(110) face of germanium capped with chlorine atoms, reaction AsH3(g) + Cl* → AsH2* + HCl(g) (exchange with a surface group; the two bonds swap partners) at a surface Ge atom, 1.36 nm² slab cell by ωB97M-V//r2SCAN+rVV10 (remark: not checked against measurements; includes the strain of a crowded layer) -> E_ads before reaction (negative = bound) -0.22 eV, reaction energy from separated reactants to separated products -0.21 eV, product-complex energy relative to the separated reactants (products adsorbed, not yet desorbed) -0.42 eV, desorption energy of the gas-phase product 0.21 eV
α-cristobalite SiO2(101) surface with a single-silanol density of 4.9 nm⁻², reaction O-Mn(iPr-amd)* + H2O → O-Mn(OH)* + HiPr-amd (co-reactant's ligand exchange; following O-H* + Mn(iPr-amd)2 → O-Mn(iPr-amd)* + HiPr-amd; the grafted Mn is bonded to one O and one OH of the surface; iPr-amd = N,N'-diisopropylacetamidinato), 1.63 nm² slab cell by ωB97M-V//r2SCAN+rVV10 (remark: not checked against measurements) -> E_ads before reaction (negative = bound) -0.76 eV, reaction energy from separated reactants to separated products 0.67 eV, reaction energy from separated reactants to separated products, best site found 0.55 eV, product-complex energy relative to the separated reactants (products adsorbed, not yet desorbed) -1.05 eV, desorption energy of the gas-phase product 1.72 eV
β-Si3N4(0001) with NH2 at 6.0 × 10¹⁴ cm⁻² and NH at 6.0 × 10¹⁴ cm⁻², reaction Ta-N-H* + Si2Cl6 → Ta-N-Si(SiCl3)Cl2* + HCl (next cycle's ligand exchange; following N-H* + TaCl5 → N-TaCl4* + HCl and then N-TaCl4* + NH3 → N-TaCl3(NH2)* + HCl and then N-TaCl3(NH2)* + NH3 → N-TaCl2(NH2)2* + HCl and then N-TaCl2(NH2)2* + NH3 → N-TaCl(NH2)3* + HCl and then N-TaCl(NH2)3* + NH3 → N-Ta(NH2)4* + HCl; the grafted Ta is bonded to one NH of the surface; SiCl3 = trichlorosilyl), periodic cell with a 1.50 nm² cross section by RPBE//r2SCAN+rVV10 (remark: not checked against measurements) -> adsorption energy E_ads of the reactant (negative = exothermic) -0.08 eV